DFT results

single adatom of Mo on Ta(110) with one quarter of its top-layer sites taken by Sb by PBEsol (remark: not checked against measurements; the adatom is metastable, as it's lower once it enters or rearranges the surface; it may sink or react before it hops; the adatom is partly embedded, or the surface buckles under it; the added element's arrangement is assumed) → surface migration energy by the hopping mechanism, easiest direction 1.161 eV, exchange-mechanism migration barrier of the adatom at the surface 0.593 eV
hydroxylated (-111) surface of monoclinic ZrO2, with 4.5 bridging OH groups per nm², reaction SiMe3(NMe2) → SiMe3* + NMe2* (SiMe3(NMe2) = (dimethylamino)trimethylsilane), slab cell with a surface area of 1.33 nm² by rev-vdW-DF2//r²SCAN+rVV10 (remark: not checked against measurements) → energy of the adsorbed products relative to the separated reactants, with surface annealing -0.59 eV
W(110) (clean surface), reaction SiH2(NEt2)2 → SiH2(NEt2)* + NEt2* (SiH2(NEt2)2 = bis(diethylamino)silane) at a full inhibitor layer of (dimethylamino)trimethylsilane (bound by SiMe3(NMe2) → SiC5H14N* + ½ H2; 2.0 per nm²), at a gas pressure of 10 Pa, in a 1.48 nm² simulation cell by transition-state theory on rev-vdW-DF2//r²SCAN+rVV10 (remark: not checked against measurements; from a constrained structure, not a true saddle; other bonds change too; the inhibitors move aside, over an unknown barrier; the top may be a constrained point on the way into the layer; with estimated vibrations) → base-10 logarithm of the per-site net rate in s⁻¹ at 150 °C, assuming no competing reactions -5.2, base-10 logarithm of the per-site net rate in s⁻¹ at 250 °C, assuming no competing reactions -4.8, base-10 logarithm of the per-site net rate in s⁻¹ at 350 °C, assuming no competing reactions -5.6
single Ti atom on freestanding 1H-MoSe2 monolayer with an Se divacancy formed by removing the top and bottom Se atoms of one column by rev-vdW-DF2 on r²SCAN+rVV10 geometries (remark: not checked against measurements; leaving the opening costs more) → energy barrier for passing through the monolayer from the landing site 2.17 eV
gas-phase dissociative electron attachment e⁻ + Mo(NtBu)Cl2 → Mo(NtBu)Cl + Cl⁻ by r²SCAN-D4//ωB97X-D3(BJ) (remark: not checked against measurements) → 0 K thermochemical threshold energy 0.69 eV
SiC (4H polytype, (0001) surface, one OH bound to each top Si), reaction O-H* + Hf(NMe2)4 → O-Hf(NMe2)3* + HNMe2 (with further changes of bonds; Hf(NMe2)4 = tetrakis(dimethylamido)hafnium), slab cell with a surface area of 0.98 nm² by rev-vdW-DF2//r²SCAN+rVV10 (remark: not checked against measurements; includes a surface proton's move; on the hexagonally stacked one of this polytype's two terraces) → ΔE, separated reactants → separated products, annealed surface -2.78 eV
α-Al2O3, O interstitial (O(i)), charge +1, spin 1/2, about C1 symmetry, nucleus: O with 4 Al at 1.87 to 1.99 Å, 2.34 Å from the atom with the most spin by DD-PBE0 on HSE06 geometries → isotropic part of the ¹⁷O hyperfine tensor -7.56 MHz, ¹⁷O anisotropic HFCC A_aniso (A∥ = A_iso + 2A_aniso) -6.46 MHz, e²qQ/h for ¹⁷O 2.06 MHz, integrated spin magnetization in the atom's Voronoi volume 0.033 electrons
vapor-phase elimination of atomic F from WOF4 to give WOF3 by PBE0-D3(BJ)//ωB97X-D3(BJ) (remark: not checked against measurements) → dissociation energy at 0 K 5.45 eV
gaseous As(vinyl)3, name: trivinylarsine by ωB97M-V without VV10//ωB97X-D3(BJ) → electric dipole moment 0.77 D
gas-phase dissociative ionization e⁻ + SnH2Me → SnHMe⁺ (rearranged) + H + 2 e⁻ by CCSD(T)//ωB97X-D3(BJ) (remark: not checked against measurements) → 0 K thermochemical threshold energy 9.20 eV
Mg(O2CH)(g) + e⁻ → Mg(g) + O2CH⁻(g) by r²SCAN-D4//ωB97X-D3(BJ) (remark: not checked against measurements) → 0 K thermochemical threshold energy 0.50 eV
amorphous GaZnO_x (Ga/Zn = 1/2), O atom (neighbours Ga at 1.95 Å (which has 4 O), Ga at 1.95 Å (4 O), Ga at 1.97 Å (3 O), Zn at 2.20 Å (4 O); 2.59 Å from the defect) at an O vacancy (charge 0; the missing O was bonded to 2 Ga and 2 Zn; nearest metals Ga at 1.6 Å, Ga at 1.7 Å, Zn at 2.6 Å, Zn at 2.8 Å and Zn at 3.3 Å) by r²SCAN ΔSCF (remark: not checked against measurements; a learned potential made the glass; includes a lasting rearrangement of the glass) → core-electron binding energy shift ΔCEBE of O 1s from the O mean in the defect-free film 1.09 eV
N on O's site in amorphous InGaZnO4, at an O site originally bonded to Ga at 1.92 Å, Zn at 2.00 Å, Ga at 2.11 Å, In at 2.25 Å by HISS (remark: a learned potential made the glass; not checked against measurements, and a related check on crystals missed; a single hole may be bound too weakly; one site in one model) → trap depth E_c − E_t (+/0) 1.37 eV, trap depth E_c − E_t (0/-) 1.48 eV, trap level E_t − E_v (+/0) 1.94 eV, trap level E_t − E_v (0/-) 1.84 eV
third transition state in the aqueous cleavage of the Si-O bond of SiF3-OSi(CH3)3 (a cluster model of a silylated oxide or low-k film) by acid hydrolysis with H3O⁺, 3 further explicit waters, etchant at 1 mol/L, associative path; at this point: H transfer by ωB97M-V/SMD//B3LYP-D4 → Si–O(leaving group) Wiberg bond index 0.61, IAO-derived charge of the silicon center 2.02 e, IAO atomic charge on the departing O atom -0.90 e
reaction Al(Me-amd)(CH3)2* → Al(CH3)2* + Me-amd* on Ru(0001), Me-amd: N,N'-dimethylacetamidinate by rev-vdW-DF2 → length of the breaking Al-N bond in the transition state 2.63 Å, magnitude of the imaginary vibrational wavenumber at the saddle point, slab kept rigid 136 cm-1, net atomic Bader charges summed over the adsorbate in the transition state 0.33 e, ΔE_ZPE‡ for the forward reaction 0.01 eV
the reaction SiBrN(CH3)2* → N(CH3)2* + SiBr* on Si-terminated hexagonal MoSi2(10-11) by harmonic transition-state theory on optB88-vdW//rev-vdW-DF2 (remark: the same calculation in rev-vdW-DF2 missed its lab check on barriers; the saddle has no imaginary mode on a rigid slab; the surface itself rearranges) → log10 k_f(200 °C) in s⁻¹ 9.6, log10 k_f(300 °C) in s⁻¹ 10.2, log10 k_f(400 °C) in s⁻¹ 10.7, log10(k_rev/s⁻¹) at 300 °C, per site at unit coverages 9.3